Calculated properties

[RPBE] orthorhombic TiSi2 (#70), Pt dopant on a Si site, cell axes in order of increasing length a, b, c (remark: not checked against measurements): defect formation energy relative to the lowest-energy Pt site at the Ti-rich limit where a native defect becomes spontaneous = 0.00 eV, defect formation energy relative to the lowest-energy Pt site at the Si-rich limit where a native defect becomes spontaneous = 3.71 eV, ΔE_f relative to the most stable Pt site (midpoint chemical potentials) = 1.18 eV